Q: What does G0W0@r2SCAN give for rhombohedral InO₃Sc (space group R3̄) (start: r²SCAN)?
A: The smallest direct energy gap from single-shot GW with r²SCAN orbitals and eigenvalues is 5.48 eV and the energy difference between the lowest direct and fundamental quasiparticle gaps (G₀W₀, r²SCAN starting point) is 0.22 eV.